First-principles data

[rev-vdW-DF2] orthorhombic mercuric oxide: formation enthalpy = -0.4 eV/atom; vs expt.: formation enthalpy -21.7 kcal/mol (montroydite, red form)
[r2SCAN] CuTi3S (Cmcm): formation enthalpy = -0.6 eV/atom
[HSE06] Ca3GeN3 (R-3): formation enthalpy = -0.8 eV/atom
[r2SCAN] CoLaN3 (P21/m): formation enthalpy = -0.4 eV/atom
[r2SCAN+rVV10] Ga2AgLiTe4 (I-4): formation enthalpy = -0.5 eV/atom
[r2SCAN] Hg2Sc7Te2 (Imm2): formation enthalpy = -0.7 eV/atom
[r2SCAN] PtPdNb6 (Pm-3): formation enthalpy = -0.3 eV/atom
[r2SCAN+rVV10] Cd4SiS6 (Cc): formation enthalpy = -0.8 eV/atom
[r2SCAN+rVV10] NaSn2Te3 (Pnma): formation enthalpy = -0.5 eV/atom
[r2SCAN] potassium metaarsenate (P-1): formation enthalpy = -1.7 eV/atom
[r2SCAN+rVV10] ZnSr3 (P4/mmm), treated as non-magnetic: formation enthalpy = -0.1 eV/atom
[r2SCAN] CuHo2Si3 (Fmmm): formation enthalpy = -0.8 eV/atom